{"formula": "m-hafnium oxide", "case": "calcium substituting for hafnium", "xc": "r2SCAN", "metastable (−/2−) CTL above the VBM [eV]": 0.27}
{"formula": "BaLaAuTeSe2", "sg": "Cmcm, No. 63", "case": "potassium substituting for barium, in the growth limit that most favours this defect", "xc": "r2SCAN+rVV10 with HSE06 band edges", "defect formation energy ΔH_D,q (q = 0, E_F = E_V) [eV]": 0.68, "defect formation energy ΔH_D,q (q = -1, E_F = E_V) [eV]": 0.70}
{"formula": "BAs0.071N0.929", "sg": "P6_3/mmc, No. 194", "case": "random solid solution", "xc": "r2SCAN+rVV10", "remark": "The cell didn't keep the structure that is given, since its atoms moved up to 2.0 Å from their sites and it was strained by 18%, so its values are those of a distorted form", "ΔH_mix [meV/atom]": 78.7, "enthalpic interaction parameter [eV per shared site]": 2.374, "ρ_calc [g/cm3]": 2.16, "volume in excess of the Vegard's law prediction [%]": 24.8}
{"formula": "6H-zinc sulfide", "case": "(11-20) slab, terminated by ZnS over ZnS, from the bulk band edges", "xc": "HSE06", "electron affinity χ [eV]": 3.4, "experimental value": "ZnS (phase not stated): electron affinity = 3.8 eV"}